Q: What does r²SCAN give for Na2Li16Sb (space group P-3m1)?
A: The magnetic moment per atom is 0.00 Bohr magnetons per atom.

Q: What does PBE, for the best-conducting or the mean polarisation give for LuPdPb (space group P-62m) (wavelength: 633, thickness: 10)?
A: The energy ħω_pl of the lowest plasma resonance (highest-conductivity or mean polarisation) is 12.62 eV.

Task: estimate the anisotropic Eliashberg theory in PBEsol result for Ac₃PdPt₂Sn₃ (space group P6̄2m, No. 189).
Answer: superconducting critical temperature T_c (anisotropic Migdal–Eliashberg) 0.0 K

Q: What does r²SCAN give for Li₅N₂Pt (space group P2/m, No. 10)?
A: The ΔH_f is -0.46 eV per atom.

Q: What does r²SCAN give for Bi₂O₅Th (space group C2/m, No. 12)?
A: The mass per unit volume is 9.16 g/cm^3, the energy relative to competing phases is 53 meV/atom and the cohesive energy is 5.41 eV per atom.

Task: estimate the r²SCAN result for Li₄Tl (space group I4/m, No. 87).
Answer: magnetic moment per atom 0.00 Bohr magnetons per atom

Task: estimate the r²SCAN result for As₂Ca₃Li₃N (space group P31m, No. 157).
Answer: mass per unit volume 3.00 g/cm^3 and cohesive energy 3.36 eV per atom

Task: estimate the r²SCAN result for CaCs₂O₄Si (space group P2₁/m, No. 11).
Answer: ΔH_f -2.71 eV per atom